We ran PBE0@PBE on PbBr2 [P-3m1] and found that its calculated band gap is 4.0 eV. Experiment gives PbBr2 (Pnma) a band gap of 4.23 eV (from exciton spectrum).
We ran GGA-PBEsol on CdHg2SeTe2 [#156] and found that its calculated band gap is 0.0 eV.